Computed values

| Formula | Symmetry | Case | Method | Remark | Change in the rigid work of separation per S atom (from the pure crystal's) [eV] | Peak traction (in rigid separation) [GPa] | Relative change in the peak traction (from the pure crystal's) [%] |
|---|---|---|---|---|---|---|---|
| Mo | Im-3m | cleavage through a sheet of S on Mo sites in the (110) plane, 3.56 S per nm² or 1 per 4 primitive cells of the plane, neutral cell, cut between atomic planes 2.23 Å apart | r2SCAN | not checked against measurements | -2.26 | 30.6 | -22.8 |
| cubic aluminum (Al) | Fm$\bar{3}$m | (111) cleavage with S replacing Al atoms at the fracture plane, 3.63 S per nm² or 1 per 4 primitive cells of the plane, neutral cell, cut between atomic planes 2.30 Å apart | r2SCAN | not checked against measurements | -1.08 | 8.49 | -37.6 |